{"compound": "reaction Rh(hfac)(CO)2* → Rh(CO)2* + hfac* on Rh(111) precovered with 7.6 H per nm²", "system": "1.57 nm² cell, hfac: hexafluoroacetylacetonate", "method": "rev-vdW-DF2", "remark": "the barrier may be too high, as the path starts above the reactants' lowest state", "Rh-O distance in the transition state (breaking bond) [Å]": 2.89, "magnitude of the transition state's imaginary frequency (rigid slab) [cm-1]": 52, "net Bader charge on the adsorbate in the transition state [e]": -1.03, "zero-point correction to the forward barrier [eV]": -0.03}